Computed values

| compound | symmetry | case | method | remark | result |
|---|---|---|---|---|---|
| NH2/NH-terminated β-Si3N4(0001) (6.0 NH2/nm², 6.0 NH/nm²) | - | etch step (*N)2(*NH)Si(OH) + HCOOH(g) → (*N)(*NH)Si(OCHO)(OH) + *NH (HCOOH breaking the Si-N back bond (to *N)), computational cell spanning 1.50 nm² in the surface plane | RPBE//r²SCAN+rVV10 | r2SCAN+rVV10 missed its lab check on barriers; a higher saddle may lie on the way | energy barrier from the adsorbed reactants to the transition state 2.10 eV; transition state energy ETS referenced to the free reactants 1.97 eV; reverse activation barrier measured from an intermediate state 0.22 eV; overall reaction barrier, taken as the greatest climb from any state to one after it 2.29 eV |
| amorphous SiOCN with 11% H (modelled as Si40O40N18C10H14) | - | one Ne atom, at one cell's lowest site, centred 2.65 Å from the nearest atom of the undisturbed glass, closest contact Ne to H 2.65 Å, at rest | r²SCAN+rVV10 | the glass is a bond-switching model | net atomic charge on Ne (Bader) -0.01 e; greatest distance moved by any atom of the glass 0.01 Å; ΔE_strain of the amorphous host 0.00 eV |
| α-cristobalite SiO2(101) with 4.9 single silanols per nm² | - | reaction O-WF5* + H2O → O-WF4(OH)* + HF (co-reactant's ligand exchange; following O-H* + WF6 → O-WF5* + HF; the grafted W is bonded to one O of the surface), 1.63 nm² cell | transition-state theory on rev-vdW-DF2//r²SCAN+rVV10 | r2SCAN+rVV10 missed its lab check on barriers | log10 of the reaction rate per free site in s⁻¹ from the gas at 1 Torr and 100 °C -2.1; log10 of the reaction rate per free site in s⁻¹ from the gas at 1 Torr and 200 °C -1.7; log10 of the reaction rate per free site in s⁻¹ from the gas at 1 Torr and 300 °C -1.4; log10 of the reaction rate per free site in s⁻¹ from the gas at 1 Torr and 400 °C -1.2; log10 of the rate constant in s⁻¹ from the adsorbed state at 100 °C 0.3; log10 of the rate constant in s⁻¹ from the adsorbed state at 200 °C 2.5 |
| amorphous phase of In-Ga-Zn-O with 1:2:1 cation stoichiometry | - | Ga atom (bonded to 4 O; 3.78 Å from the defect) at interstitial H (charge +1; as a hydroxyl; nearest metals Ga at 2.3 Å, Zn at 2.4 Å, Ga at 2.5 Å, Zn at 2.7 Å and Ga at 2.9 Å) | HSE06 on r²SCAN geometries | such values missed their lab check; a learned potential made the glass | nuclear quadrupole coupling constant C_Q of ⁷¹Ga 18.3 MHz |
| single gas-phase pair of neutral Be and Sc atoms | - | lowest state found, referenced to the free atoms | scalar-relativistic r²SCAN | not checked against measurements | interaction energy at a separation of 2.2 Å -0.692 eV |
| amorphous InGaZnO4 with a low mass density of 4.75 g cm⁻³ | - | O atom (bonded to 3 Ga at 1.85 to 1.97 Å), pristine, quenched model 8 | HSE06 on r²SCAN geometries | such values missed their lab check; a learned potential made the glass | oxygen-17 quadrupolar coupling C_Q 3.95 MHz |
| monoclinic HfO2 | - | H–H defect pair (H_i–H_i), net spin moment: 0 μB for charge 0, 1 μB for charge -1 | HISS | one charge is never the lowest (negative U); this method missed its lab check | (0/-) level relative to the valence band maximum 6.33 eV; (0/-) level's depth below the conduction band minimum 0.25 eV |
| second transition state in the aqueous cleavage of the Zr-N bond of Zr(OH)3-NHZr(OH)3 (a cluster model of the oxidised surface of a nitride of Zr) by F⁻ | - | 3 further explicit waters, etchant at 1 mol/L, a path on which the metal first binds the new group; at this point: Zr-N breaks | ωB97M-V/SMD//B3LYP-D4 | - | WBI(Zr–N_leaving) 0.06; charge of the central Zr in Knizia's intrinsic atomic orbital scheme 1.79 e; IAO charge on the leaving N -1.01 e |
| otherwise H-covered Si(001)-2×1 with rebonded SB steps | - | reaction GeCl2(g) → GeCl2* (addition to dangling bonds; the Ge atom bridges the two sites) at two neighbouring rebonded atoms at a step's foot (bare Si and bare Si), 4.73 nm² cell | RPBE//r²SCAN+rVV10 | not checked against measurements; one of the step's bonds has already formed | adsorption energy of the reactant before it reacts (negative values mean binding) -1.74 eV |
| phosphosilicate glass (PSG) with P:Si = 1:8 (Si32P4O74 model) | - | one H2 molecule, TS geometry at one supercell's bottleneck, ringed by 6 Si and 6 O atoms and centred 2.15 Å from the nearest atom of the empty host, with a closest H–O contact of 2.25 Å | r²SCAN+rVV10 | the glass is a bond-switching model | highest harmonic vibrational wavenumber of the guest in the rigid glass 4470 1/cm; 2nd largest harmonic wavenumber of the guest species with the host immobilized 750 1/cm; harmonic vibrational frequency of the guest's 3rd highest mode with the glass atoms frozen 580 1/cm; 4th largest harmonic wavenumber of the guest species with the host immobilized 550 1/cm; 5th largest harmonic wavenumber of the guest species with the host immobilized 420 1/cm |
| the gas-phase reaction Ir(EtCp)(chd) → Ir(chd) + EtCp | - | chd: 1,3-cyclohexadiene | ωB97M-V//PBE0-D3(BJ) | not checked against measurements | reaction enthalpy for bond cleavage at 298 K 532.2 kJ mol⁻¹; Gibbs free energy of reaction at 298 K and 1 bar 466 kJ mol⁻¹; Gibbs free energy of reaction at 500 K and 1 bar 420 kJ mol⁻¹; Gibbs free energy of reaction at 700 K and 1 bar 374 kJ mol⁻¹ |
| Hf0.5Zr0.5O2:Y (Pca2₁, 6.25% cation-site substitution, 1.56% of O sites vacant for charge balance) | - | (111) thin film under -3% biaxial strain, one quasirandom Hf15Zr15Y2O63 supercell | LDA | not checked against measurements | a lattice parameter 5.132 Å; b-axis lattice constant 4.968 Å; c lattice parameter 5.015 Å |
| CH3C(CH2)CH2* decomposition to tmm* and H* over Mo(111) | - | tmm: trimethylenemethane | RPBE//rev-vdW-DF2 | not checked against measurements | reaction energy with each species adsorbed separately -0.39 eV |
| uncoated AlN(10-10) substrate | - | ordered monolayer of the thiol C18H38S (R-SH → RS* + H*, R = octadecyl, H* on a surface anion), Γ = 2.59 molecules nm⁻², 2/cell | rev-vdW-DF2 | - | number of tail bonds in the gauche conformation 0 per cell; average number of bonds formed with the substrate 2 per molecule; average S–Al bond length (molecule–surface) 2.50 Å |
| 4H-SiC | - | Au interstitial (Au_i) | r²SCAN with HSE06 band edges | a lower state may be missing; spin-orbit coupling matters here, and is left out; less sure for a partly filled d or f shell; a charge may not be stable; an unsure finite-size correction; the host's gap may be too narrow; the guest may have taken a host atom's site | (3+/2+) level relative to the valence band maximum 0.06 eV; (3+/2+) level's depth below the conduction band minimum 3.07 eV |
| a-Al2O3 with an OH site density of 7.2 sites/nm² | - | reaction O-H* + Mo(PhEt)2 → O-Mo(PhEt)(PhEt·H)* (Mo(PhEt)2 = bis(ethylbenzene)molybdenum) at a full inhibitor layer of ethanol (bound by EtOH + OH* → C2H5O* + H2O; 5.4 per nm²), cell footprint 1.11 nm² | rev-vdW-DF2//r²SCAN+rVV10 | not checked against measurements; a spectator ligand has slipped on or left its metal; crowded by its periodic images; from a constrained structure, not a true saddle; one patch of a glass that a learned potential made; the slab has a lower form | Ea from the adsorbed state 3.62 eV |
| surface reaction TiBr4* + Al* → TiBr3* + AlBr* on the Al-terminated Al3Ti(110) surface | - | - | harmonic transition-state theory on optB88-vdW//rev-vdW-DF2 | the same calculation in rev-vdW-DF2 missed its lab check on barriers; the program warned about an electronic state | log10 of the forward reaction rate per site in s⁻¹ at unit coverages and 200 °C 7.5; log10 of the forward reaction rate per site in s⁻¹ at unit coverages and 300 °C 8.5; log10 of the forward reaction rate per site in s⁻¹ at unit coverages and 400 °C 9.2; log10 of the reverse rate constant in s⁻¹ at 300 °C, per site at unit coverages 7.3 |
| vacant O site at the 180° domain wall lying in the (100) plane of the polar o-phase (Pca2₁) of ZrO2 | - | with the tetragonal pattern reversed and the polar layers in register, charge +2, defect at (0.25, 0.25, 0.25) of the non-polar parent's cell, 4-fold O site, one defect per 51 Å² of wall | r²SCAN on r²SCAN+rVV10 geometries | not checked against measurements; the wall slides freely from some places; uncorrected for its images' field, which can attract the wall | domain-wall binding energy of the defect (positive = bound) 0.358 eV |
| cyclo[CH2CH2CH2CH2CH]* → cyclo[CH2CH2CH2CHCH]* + H* on the Si-terminated (111) surface of NiSi2 | - | - | harmonic transition-state theory on RPBE//rev-vdW-DF2 | - | base-10 logarithm of the forward reaction rate constant in s⁻¹ at 200 °C -1.3; base-10 logarithm of the forward reaction rate constant in s⁻¹ at 300 °C 1.2; base-10 logarithm of the forward reaction rate constant in s⁻¹ at 400 °C 3.0; log10 of the reverse rate constant in s⁻¹ at 300 °C, per site at unit coverages 5.4 |
| single gas-phase pair of neutral Y and La atoms | - | lowest state found, referenced to the free atoms | scalar-relativistic LDA | not checked against measurements | interaction energy at a separation of 0.8 Å 614.1 eV; interaction energy at a separation of 0.9 Å 392.6 eV; interaction energy at a separation of 1 Å 259.6 eV; interaction energy at a separation of 1.1 Å 174.2 eV; interaction energy at a separation of 1.2 Å 116.8 eV; interaction energy at a separation of 1.3 Å 78.85 eV |
| gaseous Fe(CO)4(NH3) | - | name: amminetetracarbonyliron | binary-encounter-Bethe (BEB) theory on Hartree-Fock orbitals with an ωB97M-V threshold | not checked against measurements; its ionization threshold is unsure; Hartree-Fock's electronic state may differ from DFT's | maximum total EI cross section 16.6 Å²; electron energy at the peak of the ionisation cross section 100 eV |
| bare Ru(0001) slab | - | reaction Hf(OiPr)4 → C12H27HfO4* + H* (by C-H scission; Hf(OiPr)4 = tetraisopropoxohafnium) at a full inhibitor layer of (dimethylamino)trimethylsilane (bound by SiMe3(NMe2) → SiC5H14N* + ½ H2; 1.9 per nm²), cell footprint 1.57 nm² | r²SCAN+rVV10 | not checked against measurements; an unconfirmed saddle; the inhibitors move aside, over an unknown barrier | ΔETS (vs. separated reactants) -0.02 eV; Ea from the adsorbed state 0.41 eV; inhibitor-induced shift in transition-state energy (inhibited minus uninhibited surface, each at its best site) 2.78 eV |
| additional B atom in a-MoN | - | in one cell, at the highest saddle of the easiest endless path, with nearby atoms N 2.09, Mo 2.10, Mo 2.16, Mo 2.19, Mo 2.19, Mo 2.22 Å away | r²SCAN | a learned potential made the glass | Bader atomic charge q(B) -0.49 e; approx. partial volume V_B 7.5 Å^3; max. host atom displacement (Mo moves most) 0.49 Å |
| cubic In2O3 | - | vanadium-for-In substitution, indium site having 6 oxygen neighbours, mean distance 2.19 Å, excess of spin-up over spin-down worth 1 μB at charge +1 and 2 μB at charge 0 | HSE06 | from an extrapolated curve; such values missed their lab check | energy released on relaxing charge state 0 from the equilibrium geometry of charge state +1 to its own 1.18 eV; SHR in charge state 0, from the geometry of charge state +1 24 |
| an isolated pair of neutral Ru and Sn atoms | - | lowest electronic state found, the interaction energy over the bare nuclei's repulsion | scalar-relativistic r²SCAN | not checked against measurements | screening function at an interatomic distance of 0.35 Å 0.0946; screening function at an interatomic distance of 0.4 Å 0.0743; screening function at an interatomic distance of 0.45 Å 0.0601; screening function at an interatomic distance of 0.5 Å 0.0496; screening function at an interatomic distance of 0.6 Å 0.0340; screening function at an interatomic distance of 0.7 Å 0.0227 |
| TiSi2 | Fddd | Nb interstitial (Nb_i) | PBEsol on r²SCAN geometries | not checked against measurements; a lower, disordered structure isn't counted; it pushes an atom of Ti off its site | impurity formation energy of Nb with μ_Nb = E_bulk(Nb) 2.86 eV |
| B4C | Cm | O-for-C substitution (OC), substitutional 2a site bonded to 4 B, mean bond length at the site 1.56 Å, chemical-potential limit that minimises the formation energy, μ_O − μ_O(elemental) = -4.32 eV, μ_C − μ_C(elemental) = 0 eV | r²SCAN with HSE06 band edges | the defect may not keep this charge in a larger cell; not checked against measurements | defect formation energy ΔHD,q (q = -1, EF = EV) 6.72 eV |
| perovskite-phase SrTiO3 | - | (110) film at -3% biaxial strain, space group Imm2, pseudocubic axes a ≤ b, single domain at 0 K and fixed strain | r²SCAN+rVV10 with PBEsol's Born charges and ε∞ | this method missed its lab check; functionals disagree on whether it's polar; seems to include a switch that may be irreversible; the cell is polar, so this may be a frozen ferroelectric's response; r2SCAN+rVV10 missed a lab check of how strain shifts anatase's soft mode; omits the quantum motion that keeps real SrTiO3 non-polar | through-thickness polarization induced by a 1 MV/cm field (polarity with the stronger response) 30.58 μC/cm2; energy density ∫E dP on charging to 1 MV/cm in the softer of the two out-of-plane directions 5.49 J/cm³ |
| Ga2O3 with an amorphous structure | - | one H2 molecule | rev-vdW-DF2 on r²SCAN+rVV10 geometries | not checked against measurements; a learned potential made the glass; for the intact gas, which may also react with the glass; in some cells a lower site may be missing | E_sol (most stable site, vs. free gas, < 0 if bound, median of 5 cells) 0.15 eV |
| B2 AlPd | Pm-3m | - | r²SCAN with spin–orbit coupling | not checked against measurements | (ħω_p)² 67.5 eV² |
| hexagonal GaN (P63mc) in which S substitutes for 1.39% of the N (dopant concentration 6.1×10²⁰ cm⁻³) | - | neutral dopants on a regular lattice, r2SCAN cell of the dopant-free crystal, SOC off | TASK on r²SCAN geometries | not checked against measurements | calculated undoped host band gap 2.982 eV |
| a shorted capacitor of wurtzite AlN (0001) between W(110) electrodes | - | 6 cation planes thick, bcc W strained to fit the film, abrupt single-domain model | TASK on r²SCAN+rVV10 geometries | the same calculation in r2SCAN+rVV10 missed its lab check; the film is so thin that its interfaces distort its middle; includes any change in the interface's bonding | ferroelectric modulation of the electron barrier height (polarisation away from minus towards the electrode) -0.92 eV |